First-principles data

According to r2SCAN+rVV10, the (11-20) HNiOCl surface (space group P6_3mc) (d_slab = 8.3 Å) has a conduction band minimum below the vacuum level of 4.89 eV.

At the r2SCAN meta-GGA level, the (100) NbZrNO3 surface (space group P2_1) (d_slab = 5.0 Å) shows a conduction band minimum below the vacuum level of 4.48 eV.

According to PBEsol+D3, the (100) surface of MgHg4STe4 (space group I-4m2) (6.8 Å film) has a conduction band minimum below the vacuum level of 4.16 eV.

According to GGA-PBEsol, the (111) surface plane of UN2 (uranium dinitride) (space group Fm-3m) (d_slab = 9.0 Å) has a conduction band minimum below the vacuum level of 4.59 eV.

At the HSE06 hybrid DFT level, the (010) CdPb2Se2Te surface (space group Immm) (d_slab = 12.1 Å) (remark: doubtful: this k-mesh is coarse for a metal) shows a conduction band minimum below the vacuum level of 3.81 eV.

According to PBEsol+U, the (110) Nowotny–Juza lithium zinc arsenide surface (d_slab = 16.6 Å) has a conduction band minimum below the vacuum level of 3.23 eV.

According to GGA-PBEsol, the (100) ZnRb2AsH surface (space group P2_1/m) (d_slab = 13.4 Å) has a conduction band minimum below the vacuum level of 0.90 eV.

At the vdW-DF2 level, the (010) SnCdPb3Te5 surface (space group Cm) (d_slab = 6.7 Å) shows a conduction band minimum below the vacuum level of 4.61 eV.

At the r2SCAN meta-GGA level, the (100) K3OBr surface (space group P4/mbm) (d_slab = 18.2 Å) shows a conduction band minimum below the vacuum level of 0.61 eV.

According to HSE12s, the (010) Cu2BaP4 surface (space group Fddd) (d_slab = 5.0 Å) has a conduction band minimum below the vacuum level of 3.46 eV.

According to HISS, the (11-20) Zn2TlCsSb2 surface (space group P-3m1) (d_slab = 4.5 Å) has a conduction band minimum below the vacuum level of 2.62 eV.

At the WC level, the (010) surface of Ca2ZnNAs (space group P21/m) (5.7 Å film) shows a conduction band minimum below the vacuum level of 2.33 eV.

At the optB88-vdW level, a two-dimensional (2D) nanosheet of SnZrHfS6 (space group R3) (1L nanosheet) shows a conduction band minimum below the vacuum level of 6.12 eV.

At the HSE03 level, a two-dimensional (2D) nanosheet of MnTeMoO6 (space group P2_12_12) (1L nanosheet) (remark: not the ground state) shows a conduction band minimum below the vacuum level of 4.61 eV.

According to DFT-LDA, a two-dimensional (2D) nanosheet of ZnSnSSe (space group P3m1) (1L nanosheet) (remark: doubtful) has a conduction band minimum below the vacuum level of 4.15 eV.

At the r2SCAN+D3(BJ) level, a two-dimensional (2D) nanosheet of Bi2Sb4S4Te5 (space group Cm) (1L nanosheet) shows a conduction band minimum below the vacuum level of 4.55 eV.